First-principles data

We ran HSE06+D3(BJ) on C26H10N4Se4 (P-1) (on the lattice of C26H10N4S4) and found that its calculated E$_g$ (direct) is 0.777 eV.
When PbBrCl (lead bromide chloride) (Cmmm, #65) is calculated with HSE06@PBE, the calculated E$_g$ (direct) is 3.572 eV.